Calculated properties

formula & symmetry & system & method & cell volume per atom [A^3/atom] \\
\hline
HfMo$_2$Nb & Pm, monoclinic & - & OFR2 & 17.1 \\
ScAlN2 & R-3m & -0.8% uniaxial strain along [11-20] & PET-OMAD-S (machine-learned potential) & 9.7 \\